optB88-vdW on rev-vdW-DF2 geometries gives an ordered monolayer of the phosphonic acid C4H11O3P (R-PO(OH)2 → RPO3* + H2, R = butyl) on bare Al(111) (4.15 molecules per nm², 2 per cell) (remark: not checked against measurements; a thicker slab binds a little more weakly) a reaction energy per molecule (from the uncoated surface and the gas, negative if favourable) of -3.80 eV. r2SCAN+rVV10 on rev-vdW-DF2 geometries predicts that an ordered monolayer of the carboxylic acid C11H5F17O2 (R-COOH → RCOO* + H*, R = 1H,1H,2H,2H-perfluorodecyl, H* on a surface anion) on bare tetragonal SrTiO3(001), SrO-ended (1.65 molecules per nm², 1 per cell) (remark: not checked against measurements) has a reaction energy per molecule (from the uncoated surface and the gas, negative if favourable) of -3.53 eV. r2SCAN+rVV10 on rev-vdW-DF2 geometries gives an ordered monolayer of the aminosilane C12H29NSi (O-H* + R-SiMe2(NMe2) → O-SiMe2R* + HNMe2, R = octyl) on hydroxylated alpha-Al2O3(1-102), 4.1 terminal OH nm⁻² and 4.1 bridging OH nm⁻² (2.74 molecules per nm², 2 per cell) (remark: not checked against measurements) a reaction energy per molecule (from the uncoated surface and the gas, negative if favourable) of -1.36 eV. BEEF-vdW on rev-vdW-DF2 geometries gives an ordered monolayer of the carboxylic acid C8H8O2 (R-COOH → RCOO* + H*, R = benzyl, H* on a surface anion) on clean GaN(10-10) surface (3.04 molecules per nm², 1 per cell) (remark: not checked against measurements) a reaction energy per molecule (from the uncoated surface and the gas, negative if favourable) of -3.55 eV.